Compound  Functional  Remark  log10 of the thermal desorption rate constant k_des in s⁻¹ at 200 °C  log10 of the thermal desorption rate constant k_des in s⁻¹ at 300 °C  log10 of the thermal desorption rate constant k_des in s⁻¹ at 400 °C
SiH2Br2 on tetragonal MoSi2(112) with Si termination  detailed balance with unit sticking on r2SCAN+rVV10//rev-vdW-DF2  the same calculation in rev-vdW-DF2 missed its lab check on binding energies  11.8  12.5  13.0
SiH3I* on Si-terminated NbSi2(10-12)  detailed balance with unit sticking on optB88-vdW//rev-vdW-DF2  the same calculation in rev-vdW-DF2 missed its lab check on binding energies; some starts fell apart, so it may be short-lived  10.6  11.3  11.9
CH3C(CH2)OH adsorbed on Si-terminated CoSi2(111)  detailed balance with unit sticking on rev-vdW-DF2  this method missed its lab check on binding energies  8.4  9.8  10.7
cyclo[CH2CH2CH2CH2CH2CH2CHCH] adsorbed on Rh(211)  detailed balance with unit sticking on optB88-vdW//rev-vdW-DF2  the same calculation in rev-vdW-DF2 missed its lab check on binding energies  -4.2  -0.4  2.3
adsorbed CH3OH on Ru(10-11)  detailed balance with unit sticking on rev-vdW-DF2  this method missed its lab check on binding energies  7.9  9.2  10.2
CH3CH(CH3)NH2* on Al/Ni-terminated NiAl(110)  detailed balance with unit sticking on optB88-vdW//rev-vdW-DF2  the same calculation in rev-vdW-DF2 missed its lab check on binding energies  5.0  7.0  8.4
CH3NC(CH3)NCH2* on Al-terminated RuAl(100)  detailed balance with unit sticking on optB88-vdW//rev-vdW-DF2  the same calculation in rev-vdW-DF2 missed its lab check on binding energies  -17.3  -10.9  -6.4
Ti(C6H6)2 adspecies on the Si termination of C54 TiSi2(111)  detailed balance with unit sticking on rev-vdW-DF2  this method missed its lab check on binding energies  7.1  8.8  10.0
Zn(N(CH3)2)(C2H5) adsorbed on W(110)  detailed balance with unit sticking on RPBE//rev-vdW-DF2  the same calculation in rev-vdW-DF2 missed its lab check on binding energies; some starts fell apart, so it may be short-lived  3.8  6.2  7.9
adsorbed AlH(N(CH3)2)2 on RhAl(110) (Al/Rh termination)  detailed balance with unit sticking on r2SCAN+rVV10//rev-vdW-DF2  the same calculation in rev-vdW-DF2 missed its lab check on binding energies  -19.1  -12.4  -7.7
HCOOH adsorbed on Mo(321)  detailed balance with unit sticking on RPBE//rev-vdW-DF2  the same calculation in rev-vdW-DF2 missed its lab check on binding energies  6.3  8.2  9.5
Ti(CH3CH(CH3)O)4 adsorbed on N/Ti-terminated TiN(100)  detailed balance with unit sticking on rev-vdW-DF2  this method missed its lab check on binding energies  -18.0  -10.8  -5.8
Al(CH3CH(CH2)CH3)3* on Al-terminated Al3Ta(110)  detailed balance with unit sticking on r2SCAN+rVV10//rev-vdW-DF2  the same calculation in rev-vdW-DF2 missed its lab check on binding energies; some starts fell apart, so it may be short-lived  5.8  8.1  9.7
AlH(CH3)2* on Al/Sc-terminated Al3Sc(111)  detailed balance with unit sticking on RPBE//rev-vdW-DF2  the same calculation in rev-vdW-DF2 missed its lab check on binding energies; some starts fell apart, so it may be short-lived  8.6  10.1  11.1
cyclo[C(CH2CH3)(SiH3)CHCHCHCH]/IrSi(011), Si-terminated (axes b < a < c)  detailed balance with unit sticking on rev-vdW-DF2  this method missed its lab check on binding energies  0.8  4.0  6.2
CH2NH on tetragonal WSi2(112) with Si termination  detailed balance with unit sticking on optB88-vdW//rev-vdW-DF2  the same calculation in rev-vdW-DF2 missed its lab check on binding energies  -1.2  2.0  4.3